DFT results

| Crystal | Space group | Functional | Bulk modulus [GPa] |
|---|---|---|---|
| Cd$_{2}$MgSeTe$_{2}$ | P3m1 | PET-OMat-S+D3(BJ) (machine-learned potential) | 42 |